DFT results

Within HSE, SnTi2Ca2O8 (C2/m, No. 12) (+3% strain applied along the [001] axis) is found to have a longest distance from Ti to its first shell of neighbours of 2.103 Å and a mean transverse strain of -0.961 %.
Ni2TiSc (P4/mmm, No. 123) was studied in RPA@r2SCAN (remark: doubtful: it includes the strain energy of another functional's geometry), where its formation energy equals -0.40 eV per atom.